First-principles data

We ran r2SCAN+rVV10 on hexagonal AsBaK in P6_3/mmc, No. 194 and found that its Vzz at the K nucleus is 1.83 ×10²¹ V/m², its electric field gradient asymmetry η at the potassium nucleus is 0.00, its unsigned quadrupole coupling constant (QCC) of K is 2.67 MHz, its highest nuclear quadrupole resonance frequency of potassium is 1.34 MHz, its Vzz at the Ba nucleus is -3.97 ×10²¹ V/m² and its electric field gradient asymmetry η at the barium nucleus is 0.00.